Calculated properties

Within r2SCAN ΔSCF on r2SCAN+rVV10 geometries, a surface Hf atom (bonded to 3 O and 3 F, and to O of the adsorbate; 2.6 Å below the adsorbate-free surface's top heavy atom) beside intact adsorbed HCOOH on amorphous HfO2 with 6.7 F per nm² (coverage 0.84 per nm²) (remark: its lab check passed, but had no case like this; one small patch, and a learned potential made the glass; the surface is metastable, as it has a lower form; at best metastable, as a reacted form is lower; a bond of the surface opens; less sure for a transition metal in a compound) is found to have a Hf 4f7/2 core-level shift with respect to the substrate line of 0.65 eV, a Hf 4f7/2 core-level shift excluding final-state screening, relative to the same line of the substrate of 0.37 eV and a Hf 4f7/2 XPS shift due to final-state effects, measured from the substrate's own peak of 0.28 eV.